DFT results

| Compound | Space group | System | Method | Mean atomic volume [Å³/atom] |
|---|---|---|---|---|
| Nb₂Mo₃ | C2/m, no. 12 | +2% uniaxial strain parallel to [100] | DFT-PBEsol | 16 |